Calculated properties

[r²SCAN] IrMnCa2Si2 (P-4m2): highest magnetic moment on any atom = 3.09 μB, μ_0M_s = 0.28 T, Fermi-level spin polarization magnitude = 13 %, energy by which FM order is favored over the best competing order = 31 meV per magnetic atom
[r2SCAN+rVV10] strontium hydroxide iodide (Pnma): formation enthalpy = -2.07 eV atom⁻¹